First-principles data

We ran HSE on ZrAgGe2 (zirconium silver germanide) in P4/nmm and found that its theoretical band gap is 0.00 eV.
When MgIn2HfO6 (magnesium indium hafnium oxide) in R3 (-4.5% uniaxial strain along [11-20], other dimensions held) is calculated with GGA-PBEsol (remark: without LO-TO splitting), the top optical phonon is 695 cm-1.
When Rb2NaP (rubidium sodium phosphide) in P6_3/mmc is calculated with LDA, the lowest optical phonon at the zone centre (negative if imaginary) is 53.77 cm⁻¹.
We ran r2SCAN+D3(BJ) on Ti3S2Se4 in P3m1 and found that its density is 4.622 g/cm³, its mean distance to the nearest neighbour is 2.486 Å, its lattice constant a is 3.488 Å, its lattice constant c is 17.86 Å and its mean distance from the Ti site to its 6 nearest neighbours is 2.502 Å.
We ran r²SCAN on L12 TaIr3 in Pm-3m and found that its phonon-limited resistivity at 300 K is 7.8 μΩ cm.
When Ba2SrCl6 (barium strontium chloride) in P-62m is calculated with LDA, the bulk modulus is 49 GPa.
We ran GGA-PBEsol on Sr2Ni2Ru2Si3Ge in C2 (-1.5% biaxial strain in the (001) plane) and found that its lowest optical phonon at the zone centre (negative if imaginary) is 115.3 cm⁻¹.
When Zr3Co4Ge4 in Immm (-0.8% biaxial strain in the (001) plane) is calculated with PET-OMat-S (machine-learned potential), the lowest optical phonon at the zone centre (negative if imaginary) is 63.86 cm⁻¹.
When Ba4LaNd3N4 (barium lanthanum neodymium nitride) in I4mm is calculated with MACE-MPA-0 (machine-learned potential), the volume is 34.0 Å³/atom.
We ran r2SCAN+D3(BJ)+SOC on BeZnGe2N4 in I-4 and found that its energy of formation is -0.56 eV/atom.
We ran GGA-PBEsol on ZrTi2TaN4 (zirconium titanium tantalum nitride) in P2/m and found that its density of states within about 0.2 eV of the Fermi level is 0.407 states/eV per atom, its shear modulus (Hill average) is 179.4 GPa, its Young's modulus (Hill average) is 448.3 GPa, its Poisson's ratio (Hill average) is 0.250, its longitudinal speed of sound in a polycrystal is 7.899 km/s and its transverse speed of sound in a polycrystal is 4.563 km/s.
When LaZnGa3 intermetallic in I4mm is calculated with GGA-PBEsol, the resistivity times mean free path, ρλ (along c) is 34.30 10⁻¹⁶ Ω m², the Poisson's ratio (Hill average) is 0.293, the longitudinal speed of sound in a polycrystal is 4.274 km/s, the transverse speed of sound in a polycrystal is 2.313 km/s and the elastic Debye temperature is 286.4 K.